DFT results

compound, space group, system, functional, result
MgZnPbMnO6, "R3, #146", -, LDA, directional harmonic mean hole mass ⟨1/m_h*⟩⁻¹ 5.746 m_e; largest atomic spin magnetic moment 2.362 μB
Cd5BeS3Te3, "Cm, #8", "(001) in-plane biaxial strain of -3.6%, no out-of-plane cell relaxation", r2SCAN, directional harmonic mean hole mass ⟨1/m_h*⟩⁻¹ 0.363 m_e; E(ε) − E(0) 29.60 meV atom⁻¹; mean biaxial stress (tension positive) -4.881 GPa